First-principles data

Formula; System; Theory; Remark; Reaction energy per molecule relative to the uncoated surface and gas-phase molecules (negative = favorable) [eV]; Work function of the unfunctionalized surface [eV]
(110) face of bare tungsten; ordered monolayer of the sulfonic acid C18H38O3S (R-SO3H → RSO3* + ½ H2, R = octadecyl), packing density 4.72 molecules/nm², 1 per supercell; r²SCAN+rVV10 on rev-vdW-DF2 geometries; not checked against measurements; -4.23; 5.02